r2SCAN meta-GGA gives SrCaMgSe3 (space group C2/c) (remark: doubtful: the cell and its end members may not have kept one structure) an alloy formation enthalpy from the Immm parent compounds Ca2MgSe3 and Sr2MgSe3 of 8.011 meV per atom.